Task: estimate the HSE06 on r2SCAN geometries result for an O atom (bonded to 1 Ga and 2 Zn; to 1 In, 1 Ga and 1 Zn without the defect; 3.83 Å from the defect) at an O vacancy holding one H (charge -1; as H on metal; the missing O was bonded to 1 In and 2 Ga; nearest metals Ga at 1.5 Å, Zn at 1.6 Å, Zn at 2.3 Å, Ga at 2.5 Å and Ga at 3.0 Å) in amorphous InGaZnO4 (remark: such values missed their lab check; a learned potential made the glass; metals trap two of the electrons, and in HSE06 such forms are almost never as stable as charge +1).
Answer: ¹⁷O NMR quadrupolar coupling parameter C_Q 4.71 MHz

Q: What does LAK on r2SCAN geometries give for an O atom (bonded to 2 Ga and 1 Zn; 3.73 Å from the defect) at an O vacancy holding one H (charge -1; as H on metal; the missing O was bonded to 1 Ga and 3 Zn; nearest metals Ga at 1.6 Å, Zn at 1.6 Å, Ga at 2.0 Å, Ga at 3.2 Å and Ga at 3.3 Å) in amorphous In-Ga-Zn oxide (In:Ga:Zn = 1:3:2) (remark: such values missed their lab check; a learned potential made the glass; it may ionize in a larger cell; metals trap two of the electrons, and in HSE06 such forms are almost never as stable as charge +1)?
A: The ¹⁷O NMR quadrupolar coupling parameter C_Q is 4.87 MHz.